Calculated properties

ZnLi$_2$SiS$_4$ [I$\bar{4}$] by r²SCAN+rVV10 => phononic thermal conductivity κ$_{ph}$ parallel to the crystallographic a axis at 300 K from the BTE at the r2SCAN level 8.84 W/(m·K), κ$_L$ along b at 300 K (r2SCAN, phonon BTE) 8.84 W/(m·K), lattice thermal conductivity along the c axis at 300 K (BTE, r2SCAN) 10.94 W/(m·K), MFP below which phonons contribute 50% of κ$_{lat}$ at 300 K (r²SCAN, BTE) 109.9 nm, isotope-pure κ$_{ph}$ at T = 300 K, averaged over directions (BTE, r2SCAN) 9.83 W/(m·K), r2SCAN BTE 4ph share of heat-carrying phonon scattering at T = 300 K 9.3 %
AuScS2 [R-3m] by r²SCAN => phononic thermal conductivity κ$_{ph}$ parallel to the crystallographic a axis at 300 K from the BTE at the r2SCAN level 6.86 W/(m·K), κ$_L$ along b at 300 K (r2SCAN, phonon BTE) 6.86 W/(m·K), lattice thermal conductivity along the c axis at 300 K (BTE, r2SCAN) 9.56 W/(m·K), MFP below which phonons contribute 50% of κ$_{lat}$ at 300 K (r²SCAN, BTE) 29.1 nm, isotope-pure κ$_{ph}$ at T = 300 K, averaged over directions (BTE, r2SCAN) 7.78 W/(m·K), r2SCAN BTE 4ph share of heat-carrying phonon scattering at T = 300 K 11.8 %
InHg$_2$AgTe$_4$ [I$\bar{4}$2m] by r²SCAN (remark: without scattering by electrons) => phononic thermal conductivity κ$_{ph}$ parallel to the crystallographic a axis at 300 K from the BTE at the r2SCAN level 0.84 W/(m·K), κ$_L$ along b at 300 K (r2SCAN, phonon BTE) 0.84 W/(m·K), lattice thermal conductivity along the c axis at 300 K (BTE, r2SCAN) 0.78 W/(m·K), isotope-pure κ$_{ph}$ at T = 300 K, averaged over directions (BTE, r2SCAN) 0.82 W/(m·K), maximum directional lattice thermal conductivity at 300 K from the Boltzmann transport equation with r2SCAN 0.84 W/(m·K)
AlGaAg$_2$Te$_4$ [I$\bar{4}$] by r²SCAN => phononic thermal conductivity κ$_{ph}$ parallel to the crystallographic a axis at 300 K from the BTE at the r2SCAN level 1.67 W/(m·K), κ$_L$ along b at 300 K (r2SCAN, phonon BTE) 1.67 W/(m·K), lattice thermal conductivity along the c axis at 300 K (BTE, r2SCAN) 1.61 W/(m·K), MFP below which phonons contribute 50% of κ$_{lat}$ at 300 K (r²SCAN, BTE) 72.4 nm, isotope-pure κ$_{ph}$ at T = 300 K, averaged over directions (BTE, r2SCAN) 1.66 W/(m·K), r2SCAN BTE 4ph share of heat-carrying phonon scattering at T = 300 K 24.3 %